Simulation summary

bare NiAl(110) surface, surface Al atom (bonded to 6 Ni and 4 Al, and to Mo of the adsorbate; 0.1 Å above the adsorbate-free surface's top heavy atom; one of 2 alike) beside reacted Mo(CO)6 (split into C5MoO5 (on Al and Ni) and CO (on Ni)), coverage 1.08 × 10¹⁴ cm⁻² / r2SCAN+rVV10 (remark: other products may be lower) / smallest bonded Al–Ni distance: 2.47 Å / longest Al–Ni bond length: 2.60 Å / Al-Al bond length (min): 2.87 Å / d_max(Al–Al): 2.99 Å / Al–Mo bond length to the adsorbate: 3.05 Å